Computed values

At the PBEsol level, a neutral selenium-on-tellurium antisite (site 1 of 3) in triclinic HgAl2SeTe3 (No. 1) (35-site supercell) shows a theoretical max. energy gap near EF of 1.149 eV and a theoretical energy separation between the highest filled and lowest empty states of 1.149 eV.

According to HSE06, Bi substituting for Zr in Ba3Zr2PbO9 (P-3m1) (1 in 6) has a theoretical max. energy gap near EF of 2.124 eV and a theoretical energy separation between the highest filled and lowest empty states of 0.000 eV.

According to HSE06+D3(BJ), a neutral carbon-on-copper antisite in trigonal Cu2PtC6N8H6 (No. 164) (69-site supercell) has a theoretical max. energy gap near EF of 3.159 eV, a theoretical energy separation between the highest filled and lowest empty states of 3.159 eV, a net spin magnetic moment per cell of 1 Bohr magnetons and a largest local magnetic moment (spin contribution) of 0.651 Bohr magnetons.

According to LDA, the neutral sulfur vacancy in tetragonal BaAl2S4 (No. 125) (28-site supercell) has a theoretical max. energy gap near EF of 2.277 eV and a theoretical energy separation between the highest filled and lowest empty states of 2.277 eV. When undoped BaAl2S4 (cubic, Pa-3) is measured, the band gap is 4.1 eV.